When a substitutional copper impurity at the rhodium site in intermetallic La₂Rh₃Au [R3̄m, no. 166] (1 of 12 replaced) is calculated with r2SCAN meta-GGA, the lattice constant a is 5.543 Å, the lattice constant c is 13.18 Å, the mean distance from the doped site to its 6 nearest neighbours is 2.681 Å and the change in volume per atom is -0.257 %.